{"compound": "Nb₃CN₂", "space_group": "P-6m2, #187", "method": "DFT (PBEsol)", "density of states within about 0.4 eV of the Fermi energy [states/eV per atom]": 0.389}